When Zr2Sn2SSe7 [P3m1] is calculated with optPBE-vdW, the formation energy is -0.9 eV per atom.
When AgZnGaTe3 [Cm] is calculated with HSE06, the formation energy is -0.5 eV per atom.
When Ga2Al2Sb3P [Pm] is calculated with LDA, the formation energy is -0.2 eV per atom.
When Ca2La2Pd2CuAg [Cm] is calculated with r2SCAN, the formation energy is -0.5 eV per atom.
When Sr2Sb2O7 [Cmc21] is calculated with LAK (remark: doubtful: it includes the strain energy of another functional's geometry), the formation energy is -2.3 eV per atom.
When Au8CuIn2 [Immm] is calculated with HSE06 (remark: doubtful: it includes the strain energy of another functional's geometry), the formation energy is -0.1 eV per atom.
When TaWMoSe6 [Cm] is calculated with r2SCAN (remark: doubtful: it includes the strain energy of another functional's geometry), the formation energy is -0.8 eV per atom.
We ran r2SCAN+SOC on Hf4ZnGa [P4/mcc] (remark: doubtful: it includes the strain energy of another functional's geometry) and found that its formation energy is -0.3 eV per atom.
We ran r2SCAN on Sc4RhPd3 [P4/mmm] and found that its formation energy is -1.0 eV per atom.
When Mn3Fe2Co6Ge [Imm2] is calculated with PET-OMat-S (machine-learned potential), the formation energy is -0.1 eV per atom.
We ran r2SCAN on La8AgSn2 [C2/m] and found that its formation energy is -0.4 eV per atom.
When CaY4Pt5 [P4/mmm] is calculated with PBEsol, the formation energy is -1.1 eV per atom.
We ran MACE-MPA-0 (machine-learned potential) on HfTi3MoIr3 [C2/c] and found that its formation energy is -0.8 eV per atom.
We ran PET-OMat-S (machine-learned potential) on Zr2N2S [P-3m1] and found that its formation energy is -1.8 eV per atom.
When V8N [P42/mnm] is calculated with GAM, the formation energy is -0.2 eV per atom.
When Tl2PtCl4Br2 [I4/mmm] is calculated with r2SCAN+SOC (remark: doubtful: it includes the strain energy of another functional's geometry), the formation energy is -0.9 eV per atom.
We ran OFR2 on ordered Mo0.25W0.75Te2 [Pm] (remark: doubtful: it includes the strain energy of another functional's geometry) and found that its formation energy is -0.2 eV per atom.
We ran PBEsol on Ta2MoWSi2C6 [Cm] and found that its formation energy is 0.2 eV per atom.
We ran PBEsol on ordered Cu2Si0.75Ge0.25 [I4mm] and found that its formation energy is 0.0 eV per atom.
When CaIrNiP2 [I-4m2] is calculated with PBEsol, the formation energy is -0.8 eV per atom.
We ran r2SCAN on Rb2OsF6 [Fm-3m] and found that its formation energy is -2.5 eV per atom.
We ran r2SCAN on Ni6TiSi4 [P-6m2] and found that its formation energy is -0.6 eV per atom.
We ran r2SCAN+rVV10 on ordered Bi2Se0.5Te2.5 [Imm2] (remark: doubtful: it includes the strain energy of another functional's geometry) and found that its formation energy is -0.1 eV per atom.
We ran SCAN+rVV10 on FrNa2P [Pmmn] (remark: doubtful: it includes the strain energy of another functional's geometry) and found that its formation energy is -0.4 eV per atom.